First-principles data

amorphous As27Te73
functional: r²SCAN+rVV10
remark: a learned potential made the glass
high-frequency relative permittivity (ε∞): 16.7
static relative permittivity: 34.4